Computed values

Calculations on the 193Ir Mössbauer effect in Ba3IrZn2 [Pnma] with r2SCAN yield an isomer shift against Ir metal (Ir) of 1.46 mm/s.
Calculations on LaPd4Zn6 [P-6m2] with r2SCAN yield an electrons per atom (filled shells, Zn 3d) of 10 and a band centre from the Fermi level (filled shells, Zn 3d) of -7.30 eV.